First-principles data

At the PBEsol level, VW7N8 [P3m1] shows a unit-cell parameter a of 5.653 Å, a unit-cell edge length c of 5.682 Å, a density of 15.31 g/cm³, an average nearest-neighbour interatomic distance of 2.133 Å, a shortest center-to-vertex distance in the W coordination polyhedron of 2.133 Å and a maximum first-shell bond length around tungsten of 2.202 Å.
According to PBEsol, InGaO3 [Cm] has a unit-cell parameter a of 12.52 Å, a unit-cell edge length b of 3.230 Å, a unit-cell edge length c of 6.025 Å, a density of 6.417 g/cm³, an average nearest-neighbour interatomic distance of 1.944 Å and a lattice parameter β (conventional cell) of 98.96 deg.
At the PBEsol level, PdCoSi4 [P4/mmm] (+1.5% biaxial strain in the (001) plane) shows a unit-cell parameter a of 3.842 Å, a unit-cell edge length c of 5.728 Å, a density of 5.453 g/cm³, an average nearest-neighbour interatomic distance of 2.347 Å, a shortest center-to-vertex distance in the Co coordination polyhedron of 2.321 Å and a maximum first-shell bond length around cobalt of 2.321 Å.
At the PBE level, Ga2NP [P3m1] shows a unit-cell parameter a of 3.558 Å, a unit-cell edge length c of 17.63 Å, a density of 4.752 g/cm³, an average nearest-neighbour interatomic distance of 2.099 Å, a shortest center-to-vertex distance in the N coordination polyhedron of 1.965 Å and a maximum first-shell bond length around nitrogen of 2.127 Å.
At the PBEsol level, Ti4HgPbC2 [P-6m2] shows a unit-cell parameter a of 3.136 Å, a unit-cell edge length c of 13.88 Å, a density of 8.757 g/cm³, an average nearest-neighbour interatomic distance of 2.334 Å, a shortest center-to-vertex distance in the Pb coordination polyhedron of 3.004 Å and a maximum first-shell bond length around lead of 3.136 Å.
At the LDA level, Co2NiGe6 [P-3m1] (at a pressure of 3 GPa) shows a unit-cell parameter a of 3.916 Å, a unit-cell edge length c of 9.512 Å, a density of 8.048 g/cm³, an average nearest-neighbour interatomic distance of 2.368 Å, a shortest center-to-vertex distance in the Ni coordination polyhedron of 2.401 Å and a maximum first-shell bond length around nickel of 2.433 Å.
At the PBEsol level, SnPbSi2O8 [Imm2] (at a pressure of 5 GPa) shows a unit-cell parameter a of 6.437 Å, a unit-cell edge length b of 6.349 Å, a unit-cell edge length c of 5.997 Å, a density of 6.911 g/cm³, an average nearest-neighbour interatomic distance of 1.808 Å and an avg. NN distance at the Pb site (6 neighbors) of 2.099 Å.
According to PBEsol, CoFe [Pm-3m] (uniaxially strained by +1% along [111]) has a unit-cell parameter a of 2.802 Å, a density of 8.661 g/cm³, an average nearest-neighbour interatomic distance of 2.420 Å, a shortest center-to-vertex distance in the Co coordination polyhedron of 2.420 Å, a maximum first-shell bond length around cobalt of 2.447 Å and a mean transverse strain ε_trans of -0.225 %. In experiments on unstrained CoFe (wairauite, Pm-3m), a = 2.856 Å and the density is 8.23 g/cm³ (calculated from X-ray cell).
According to r2SCAN, Zr2TiO6 [P-3m1] has a unit-cell parameter a of 3.556 Å, a unit-cell edge length c of 8.549 Å, a density of 5.789 g/cm³ and an average nearest-neighbour interatomic distance of 2.114 Å.
According to PBE+D3(BJ), Pt2Te3 [R-3m] has a unit-cell parameter a of 4.018 Å, a unit-cell edge length c of 49.94 Å, a density of 11.03 g/cm³, an average nearest-neighbour interatomic distance of 2.663 Å, a shortest center-to-vertex distance in the Pt coordination polyhedron of 2.618 Å and a maximum first-shell bond length around platinum of 2.730 Å. Experiment gives it a = 4.003, c = 50.89 Å (rhombohedral, hexagonal axes).
According to PBE+U, NdCoSeO6 [P-31c] has a unit-cell parameter a of 4.939 Å and a unit-cell edge length c of 10.25 Å.
At the PBE level, ordered Hf0.5Ti0.5GeSi [F222] shows a unit-cell parameter a of 5.047 Å, a unit-cell edge length b of 8.650 Å, a unit-cell edge length c of 8.912 Å, a density of 7.304 g/cm³, an average nearest-neighbour interatomic distance of 2.650 Å and a shortest center-to-vertex distance in the Ti coordination polyhedron of 2.668 Å.
At the PBEsol level, RuRhCo2Al4 [Pmm2] (-0.8% uniaxial strain along [010]) shows a unit-cell parameter a of 2.935 Å, a unit-cell edge length b of 4.063 Å, a unit-cell edge length c of 16.38 Å, a density of 7.307 g/cm³, an average nearest-neighbour interatomic distance of 2.474 Å and a shortest center-to-vertex distance in the Rh coordination polyhedron of 2.506 Å.
According to PBE, YbReMnSb2 [P3m1] has a unit-cell parameter a of 3.973 Å, a unit-cell edge length c of 8.438 Å, a density of 9.468 g/cm³, an average nearest-neighbour interatomic distance of 2.736 Å, a shortest center-to-vertex distance in the Sb coordination polyhedron of 2.651 Å and a maximum first-shell bond length around antimony of 2.740 Å.
According to r2SCAN, ordered ScTa0.5Nb0.5O4 [I-4] has a unit-cell parameter a of 4.995 Å, a unit-cell edge length c of 10.49 Å, a density of 6.242 g/cm³ and an average nearest-neighbour interatomic distance of 1.932 Å.
At the PBE level, Pb2NCl [R-3m] shows a unit-cell parameter a of 3.798 Å, a unit-cell edge length c of 22.17 Å, a density of 8.345 g/cm³ and an average nearest-neighbour interatomic distance of 2.742 Å.